| crystal | method | remark | result |
|---|---|---|---|
| substitutional Cu on the S site in freestanding 2H-WS2 monolayer | dielectric-dependent range-separated hybrid r2SCAN | - | stable charge state at midgap Fermi level 0.00 e; largest stable q (signed) 1 e; stable charge state, min. -1 e |
| substitutional Sn on the Se site in freestanding 2H-WSe2 monolayer | r2SCAN+rVV10 | - | stable charge state at midgap Fermi level 0.00 e |
| Ti_Mo with an adjacent S vacancy in freestanding single-layer 2H-MoS2 | dielectric-dependent range-separated hybrid r2SCAN | - | stable charge state at midgap Fermi level -1 e; largest stable q (signed) 1 e; stable charge state, min. -2 e |
| substitutional Au on the Mo site in freestanding 2H-MoTe2 monolayer | rev-vdW-DF2 | - | stable charge state at midgap Fermi level 0.00 e |
| an adatom of N on free-standing monolayer phosphorene | HSE06 hybrid DFT | - | stable charge state at midgap Fermi level 0.00 e; largest stable q (signed) 1 e; stable charge state, min. -1 e |
| In on B's site beside a vacancy of N in free-standing monolayer h-BN | HSE06 hybrid DFT | - | stable charge state at midgap Fermi level 0.00 e; largest stable q (signed) 1 e; stable charge state, min. -1 e |
| vacancy of As in free-standing monolayer arsenene (buckled honeycomb) | HSE06 hybrid DFT | - | stable charge state at midgap Fermi level 0.00 e; largest stable q (signed) 1 e; stable charge state, min. -1 e |
| interstitial Pt inside the layer in free-standing monolayer 1T-PtS2 | r2SCAN+rVV10 | a further charge may be stable | stable charge state at midgap Fermi level 0.00 e |
| Cu on Pd's site in free-standing monolayer PdSe2 (pentagonal) | dielectric-dependent range-separated hybrid r2SCAN | - | stable charge state at midgap Fermi level 0.00 e; largest stable q (signed) 1 e; stable charge state, min. -1 e |
| N substituting for S in free-standing monolayer 1T-SnS2 | HSE06 hybrid DFT | a further charge may be stable | stable charge state at midgap Fermi level 0.00 e; largest stable q (signed) 2 e; stable charge state, min. -1 e |
| Re on Hf's site beside a vacancy of S in free-standing monolayer 1T-HfS2 | r2SCAN+rVV10 | a further charge may be stable | stable charge state at midgap Fermi level 1 e |
| P substituting for Se in free-standing monolayer 1T-SnSe2 | HSE06 hybrid DFT | - | stable charge state at midgap Fermi level 1 e; largest stable q (signed) 1 e; stable charge state, min. -1 e |
| substrate-free 1L 2H-MoSe2 with one W adatom | r2SCAN+rVV10 | - | stable charge state at midgap Fermi level 0.00 e |
| Sb adsorbed on free-standing single-layer GaS | dielectric-dependent range-separated hybrid r2SCAN | - | stable charge state at midgap Fermi level 0.00 e; largest stable q (signed) 1 e; stable charge state, min. -1 e |